According to DFT (PBEsol), a Pt-for-Ni substitution in CoPd2Ni (space group P-6m2) (1 out of 9) has a density of electronic states g(E) within roughly 0.4 eV on either side of the Fermi level of 1.295 states/eV per atom, a degree of spin polarisation around EF of -67.39 %, a total spin magnetic moment of the cell of 30.23 μ_B and a maximum local spin moment of 2.035 μ_B. According to hybrid DFT (HSE06), SrMg6Zn4 (space group P-6m2) has a density of electronic states g(E) within roughly 0.4 eV on either side of the Fermi level of 0.320 states/eV per atom. At the hybrid DFT (HSE06) level, Sr3Zr2RuO9 (space group P4/mmm) shows a density of electronic states g(E) within roughly 0.4 eV on either side of the Fermi level of 0.105 states/eV per atom, a degree of spin polarisation around EF of -91.26 % and a maximum local spin moment of 1.301 μ_B. At the optB86b-vdW level, D019 WIr3 shows a density of electronic states g(E) within roughly 0.4 eV on either side of the Fermi level of 0.572 states/eV per atom. At the optPBE-vdW level, a neutral Mo vacancy in MoPtPdNi (space group P4mm) (32-atom supercell) shows a density of electronic states g(E) within roughly 0.4 eV on either side of the Fermi level of 0.950 states/eV per atom. At the DFT (PBEsol) level, a neutral Pd-on-Ag antisite (site 1 of 2) in Pd12Ag3Cu (space group P4/mmm) (32-atom cell) shows a density of electronic states g(E) within roughly 0.4 eV on either side of the Fermi level of 1.142 states/eV per atom. According to hybrid DFT (HSE06), In4Sn4Bi3Sb (space group P-43m) (remark: doubtful) has a density of electronic states g(E) within roughly 0.4 eV on either side of the Fermi level of 0.227 states/eV per atom. According to hybrid DFT (HSE06), Zr2InC (space group R-3m) has a density of electronic states g(E) within roughly 0.4 eV on either side of the Fermi level of 0.251 states/eV per atom. According to hybrid DFT (HSE06), a neutral Li interstitial defect in TaW2MoSe8 (space group P-6m2) (36-atom supercell) has a density of electronic states g(E) within roughly 0.4 eV on either side of the Fermi level of 0.288 states/eV per atom. At the TM level, a Hf-for-Pd substitution in cubic palladium diselenide (1 out of 8) shows a density of electronic states g(E) within roughly 0.4 eV on either side of the Fermi level of 0.630 states/eV per atom. At the optPBE-vdW level, Ta substituting for Hf (site 2 of 2) in Hf4GaSnN2 (space group P-6m2) (1 in 16) shows a density of electronic states g(E) within roughly 0.4 eV on either side of the Fermi level of 0.390 states/eV per atom. According to DFT (PBEsol), Pb substituting for Pd in PdAl2 (space group Fm-3m) (1 in 16) (remark: doubtful) has a density of electronic states g(E) within roughly 0.4 eV on either side of the Fermi level of 0.341 states/eV per atom.